Simulation summary

At the r2SCAN+rVV10 level, the (010) face of Cs$_2$WO$_2$F$_4$ (C2/m) (film thickness 9.2 Å) shows an IP of 5.99 eV. At the PET-MAD-S 1.6 (machine-learned potential) level, lead cadmium tin sulfide (PbCdSn$_2$S$_4$) (C2/m) shows a compression modulus of 41 GPa. According to GW (G0W0@r2SCAN), a sheet of magnesium telluride (MgTe) (R-3m) (1-layer slab) has a calculated bandgap of 4.98 eV. As measured, bulk MgTe (phase not stated) has a band gap of 3.49 eV. According to r2SCANh, ordered In$_{0.5}$Ga$_{0.5}$As (Cmmm) has a calculated bandgap of 0.96 eV. In experiments on In0.5Ga0.5As (alloy, F-43m), the band gap is 0.72 eV (polycrystal, 300 K, direct, n = 5e16 to 2.5e18 cm-3, photoconductivity).